First-principles data

Task: estimate the PBE result for ScMnNiGa2 [P4/nmm].
Answer: lattice constant a 3.804 Å and lattice constant c 10.91 Å

Task: estimate the PBEsol result for HfZrTiN3 [P3m1].
Answer: lattice constant a 3.137 Å, lattice constant c 7.636 Å, density 9.176 g/cm³, mean distance to the nearest neighbour 2.191 Å, shortest distance from Ti to its first shell of neighbours 2.140 Å and longest distance from Ti to its first shell of neighbours 2.184 Å

Q: What does rev-vdW-DF2 give for ordered Sn₀.₅Ge₀.₅S [Pmn2₁]?
A: The lattice constant a is 3.851 Å, the lattice constant b is 10.89 Å, the lattice constant c is 4.323 Å, the density is 4.678 g/cm³, the mean distance to the nearest neighbour is 2.556 Å and the shortest distance from Sn to its first shell of neighbours is 2.661 Å.

Q: What does r2SCAN give for S2 Se1 Sn4 Te1 [C2/m] (+0.5% equibiaxial strain in (100))?
A: The lattice constant a is 14.02 Å, the lattice constant b is 4.271 Å, the lattice constant c is 7.359 Å, the density is 5.699 g/cm³, the mean distance to the nearest neighbour is 2.932 Å and the shortest distance from Te to its first shell of neighbours is 3.097 Å.

Task: estimate the PBEsol result for Ba1 Ca1 O6 Ti2 [Fm-3m].
Answer: lattice constant a 7.820 Å, density 5.127 g/cm³ and mean distance to the nearest neighbour 2.117 Å

Task: estimate the PBE result for V5Hg3B [P63/mcm].
Answer: lattice constant a 8.169 Å and lattice constant c 4.841 Å

Q: What does PBE+U give for Na1 Ni2 O8 P2 [P2₁/c]?
A: The lattice constant a is 4.956 Å, the lattice constant b is 10.24 Å, the lattice constant c is 7.613 Å and the β of the conventional cell is 128.9 °.

Q: What does PBEsol give for Co1 Cu5 Ni4 [P-6m2] (+1.5% equibiaxial strain in (0001))?
A: The lattice constant a is 2.503 Å, the lattice constant c is 20.35 Å, the density is 9.197 g/cm³, the mean distance to the nearest neighbour is 2.493 Å, the shortest distance from Cu to its first shell of neighbours is 2.491 Å and the longest distance from Cu to its first shell of neighbours is 2.513 Å.

Q: What does PBEsol give for Ba2 Cu1 Se3 [P-6]?
A: The lattice constant a is 7.391 Å, the lattice constant c is 4.882 Å, the density is 4.135 g/cm³ and the mean distance to the nearest neighbour is 2.589 Å.

Task: estimate the PBEsol result for O1 S1 Ta1 [Pmn2₁] (at 6 GPa).
Answer: lattice constant a 3.074 Å, lattice constant b 5.604 Å, lattice constant c 5.064 Å, density 8.720 g/cm³, mean distance to the nearest neighbour 2.103 Å and shortest distance from S to its first shell of neighbours 2.350 Å

Q: What does PBEsol give for Co5 Fe7 Ni2 [P2/m] (-1% axial strain in the [001] direction)?
A: The lattice constant a is 6.169 Å, the lattice constant b is 2.806 Å, the lattice constant c is 8.995 Å, the density is 8.701 g/cm³, the mean distance to the nearest neighbour is 2.405 Å and the shortest distance from Ni to its first shell of neighbours is 2.391 Å.

Q: What does PBEsol give for ordered Cd₀.₅Zn₀.₅O [P3m1]?
A: The lattice constant a is 3.382 Å, the lattice constant c is 16.89 Å, the density is 6.245 g/cm³, the mean distance to the nearest neighbour is 2.033 Å, the shortest distance from Zn to its first shell of neighbours is 1.939 Å and the longest distance from Zn to its first shell of neighbours is 2.034 Å.

Task: estimate the PBE+D3(BJ) result for Mo2 S5 Se3 V2 [P3m1] (-1.6% axial strain in the [1-100] direction).
Answer: lattice constant a 3.159 Å, lattice constant c 24.30 Å, density 5.410 g/cm³, mean distance to the nearest neighbour 2.389 Å, shortest distance from Mo to its first shell of neighbours 2.386 Å and longest distance from Mo to its first shell of neighbours 2.523 Å

Task: estimate the PBEsol result for TaZrCN [P3m1] (-2.4% uniaxial strain along [1-100]).
Answer: lattice constant a 3.012 Å, lattice constant c 5.782 Å, density 10.72 g/cm³, mean distance to the nearest neighbour 2.230 Å, shortest distance from N to its first shell of neighbours 2.219 Å and longest distance from N to its first shell of neighbours 2.323 Å

Task: estimate the PBE result for Fe3 Sn2 Y1 [P-62m].
Answer: lattice constant a 9.461 Å and lattice constant c 4.217 Å

Q: What does r2SCAN give for BaPbNb2O6 [P4/mmm] (at 10 GPa)?
A: The lattice constant a is 4.013 Å, the lattice constant c is 8.034 Å, the density is 8.039 g/cm³, the mean distance to the nearest neighbour is 2.171 Å and the mean distance from the Pb site to its 12 nearest neighbours is 2.830 Å.

Q: What does r2SCAN give for Cu2Ti3TeP6O24 [R3]?
A: The lattice constant a is 8.662 Å, the lattice constant c is 21.15 Å, the density is 3.509 g/cm³, the mean distance to the nearest neighbour is 1.620 Å, the shortest distance from Cu to its first shell of neighbours is 2.207 Å and the longest distance from Cu to its first shell of neighbours is 2.370 Å.

Task: estimate the PBEsol result for As1 In2 N1 [P3m1] (+0.5% equibiaxial strain in (0001)).
Answer: lattice constant a 3.885 Å, lattice constant c 6.556 Å, density 6.174 g/cm³, mean distance to the nearest neighbour 2.295 Å, shortest distance from In to its first shell of neighbours 2.164 Å and longest distance from In to its first shell of neighbours 2.305 Å

Q: What does PBE+D3(BJ) give for Mo2 S1 Se2 Te1 [P3m1] (+1.6% equibiaxial strain in (0001))?
A: The lattice constant a is 3.349 Å, the lattice constant c is 12.74 Å, the density is 6.839 g/cm³, the mean distance to the nearest neighbour is 2.533 Å, the shortest distance from Mo to its first shell of neighbours is 2.440 Å and the longest distance from Mo to its first shell of neighbours is 2.704 Å.

Q: What does PBEsol give for Ga2 In1 O6 Sc1 [R3] (R3-ordered, unlike-pair fraction 100%)?
A: The lattice constant a is 5.221 Å, the lattice constant c is 13.79 Å, the density is 6.049 g/cm³ and the mean distance to the nearest neighbour is 1.970 Å.

Q: What does PBEsol give for In4SeS3 [Pm]?
A: The lattice constant a is 4.395 Å, the lattice constant b is 3.985 Å, the lattice constant c is 10.77 Å, the density is 5.587 g/cm³, the mean distance to the nearest neighbour is 2.539 Å and the β of the conventional cell is 90.30 °.

Task: estimate the PBE result for CsScMo2O8 [P-3m1] (+0.5% uniaxial strain along [1-100]).
Answer: lattice constant a 5.900 Å, lattice constant c 8.383 Å, density 3.282 g/cm³, mean distance to the nearest neighbour 1.932 Å, shortest distance from Sc to its first shell of neighbours 2.104 Å and longest distance from Sc to its first shell of neighbours 2.108 Å

Task: estimate the LDA result for Fe1 Ru1 [Cmmm].
Answer: lattice constant a 2.772 Å, lattice constant b 4.262 Å, lattice constant c 4.156 Å, density 10.61 g/cm³ and mean distance to the nearest neighbour 2.498 Å

In the lab, unstrained La1 Ni3 (hexagonal, R-3m) shows a = 5.083, c = 25.09 Å.
Task: estimate the PBEsol result for La1 Ni3 [R-3m] (-1% axial strain in the [1-100] direction).
Answer: lattice constant a 4.935 Å, lattice constant c 24.70 Å, density 8.969 g/cm³, mean distance to the nearest neighbour 2.549 Å, shortest distance from Ni to its first shell of neighbours 2.431 Å and longest distance from Ni to its first shell of neighbours 2.560 Å

Q: What does PBE+U give for B7 Gd3 Mn1 [Cmcm]?
A: The lattice constant a is 3.450 Å, the lattice constant b is 16.01 Å and the lattice constant c is 9.413 Å.

Task: estimate the PBEsol result for Mn1 Ni6 Pt1 [P4/mmm].
Answer: lattice constant a 3.556 Å, lattice constant c 7.133 Å, density 11.09 g/cm³ and mean distance to the nearest neighbour 2.489 Å

Task: estimate the PBEsol result for ScTiC2 [R-3m].
Answer: lattice constant a 3.136 Å, lattice constant c 15.57 Å, density 4.387 g/cm³ and mean distance to the nearest neighbour 2.198 Å

Q: What does PBE+D3(BJ) give for ordered InTe₀.₅Se₀.₅ [Cm] (Cm-ordered, unlike-pair fraction 48%)?
A: The lattice constant a is 21.68 Å, the lattice constant b is 4.185 Å, the lattice constant c is 8.871 Å, the density is 5.593 g/cm³, the mean distance to the nearest neighbour is 2.729 Å and the β of the conventional cell is 105.1 °.

Q: What does r2SCAN give for Ag1 Pd2 Sb1 [R-3m] (at 4.5 GPa)?
A: The lattice constant a is 4.548 Å, the lattice constant c is 22.65 Å, the density is 10.86 g/cm³, the mean distance to the nearest neighbour is 2.728 Å and the mean distance from the Pd site to its first shell of neighbours is 2.879 Å.

Q: What does PBE give for NbCSi [Fdd2] (at 1.5 GPa)?
A: The lattice constant a is 5.196 Å, the lattice constant c is 7.563 Å, the density is 6.089 g/cm³ and the mean distance to the nearest neighbour is 2.045 Å.

Experiment gives unstrained BAs (zincblende, F-43m) a density of 5.22 g/cm³ (300 K).
Task: estimate the PBE result for wurtzite BAs [P6₃mc] (-1% equibiaxial strain in (0001)).
Answer: lattice constant a 3.355 Å, lattice constant c 5.616 Å, density 5.200 g/cm³, mean distance to the nearest neighbour 2.064 Å, shortest distance from B to its first shell of neighbours 2.064 Å and longest distance from B to its first shell of neighbours 2.096 Å

Task: estimate the PBEsol result for C2 Ge2 Si3 Sn1 [P3m1].
Answer: lattice constant a 3.600 Å, lattice constant c 12.09 Å, density 4.557 g/cm³ and mean distance to the nearest neighbour 2.147 Å